DFT results

compound; space group; case; method; result
HfZrC2; P-6m2; (11-20) surface, 8.3 Å film; MACE-MPA-0 (machine-learned potential); specific surface energy 3.03 J/m2
CdMgSSe (112̄0); R3m; t_film = 6.2 Å; DFT-PBEsol; theoretical band gap 2.16 eV
Ti₄SiPd (112̄0); P6̄m2; t_film = 9.0 Å; DFT-PBEsol; theoretical band gap 0.00 eV
ScHfCN; R3m; O substituting for N, 25% O; DFT-PBEsol; electronic DOS in a window of about ±0.4 eV centered on the Fermi energy 0.120 states/eV per atom
alpha-Ta₂C; -; V_Ta⁰, calculated in a cell of 27 atoms; r2SCAN+rVV10; electronic DOS in a window of about ±0.4 eV centered on the Fermi energy 0.369 states/eV per atom
yttrium scandium aluminum oxide (Y₂ScAlO₆); R3; -; DFT-PBE; average volume per atom 11.8 Å3/atom
sodium thallium oxide (NaTlO₂); R3̄m; In_Tl, sublattice concentration 1/7; DFT-PBEsol; substitution energy -2.32 eV
O3-type NaCrS₂; -; P_S, 7.14% P doping; DFT-PBEsol; "net μ_spin per cell 20 μB; highest spin magnetic moment among all atomic sites 2.864 μB"
Sc2In3AlN6; Pm; -; WC; "theoretical largest eigenvalue gap in the neighborhood of the Fermi level 1.677 eV; theoretical energy gap between occupied and unoccupied states 1.677 eV"
layered hexagonal AlN; -; Ge_Al, sublattice concentration 1/16; DFT-PBE; substitution energy 5.05 eV
tantalum lead selenide (TaPbSe₂); P6̄m2; (112̄0) face, t_film = 5.2 Å; DFT-PBE; specific surface energy 0.77 J/m2
CuO; P42/mmc; (101) surface, 10.3 Å film; DFT-PBE; "⟨d_NN⟩ 1.901 Å; height difference between the highest and lowest nuclei in the film 8.743 Å; minimum distance between any two atoms 1.846 Å"